Si2BO4N (space group P63/m, No. 176); HSE06; theoretical E_g 6.60 eV